Calculated properties

compound, space group, functional, remark, energy of mixing from BaAuSn and SrAuSn in the P63/mmc structure [meV/atom]
Ba3SrAu4Sn4, C2/m, DFT (r2SCAN), doubtful: it includes the strain energy of another functional's geometry, 4.590